Calculated properties

According to r2SCAN, Mn2Co2Ir2AlSi (P-4m2) has a quadrupole coupling size (Ir) of 36.6 MHz and a highest NQR line (Ir) of 20.8 MHz.
At the r2SCAN level, the magnesium iridium germanide Mg2Ir3Ge (R-3m) shows a quadrupole coupling size (Ir) of 516 MHz and a highest NQR line (Ir) of 258 MHz.
According to r2SCAN, the Ti-Au-Ga compound TiAuGa (P63/mmc) has a quadrupole coupling size (Au) of 229 MHz and a highest NQR line (Au) of 114 MHz.
According to r2SCAN, the Sr-Au-Zn compound Sr8Au2Zn (C2/m) has a quadrupole coupling size (Zn) of 10.9 MHz and a highest NQR line (Zn) of 3.10 MHz.